First-principles data

Crystal & Space group & Theory & Remark & Magnetic moment [μB per atom] \\
\hline
Ba$_2$CuO$_2$Br & R$\bar{3}$m & r²SCAN+rVV10 & - & 0.00 \\
cobalt aluminum oxide Co$_2$AlO$_4$ & Imma & r²SCAN & - & 0.00 \\
iron aluminum silicide Fe$_4$Al$_3$Si & P4/mmm & PBEsol & the magnetic order is undecided & 0.21 \\
LiCu$_2$ intermetallic & Immm & r²SCAN & - & 0.00 \\